[r²SCAN] LaBa4O5 (I4/m, tetragonal): mass density = 6.30 g cm⁻³, decomposition energy ΔE_d (compound minus competing phases) = 31 meV/atom, E_coh = 5.45 eV per atom, N(E_F) = 0.21 per eV per atom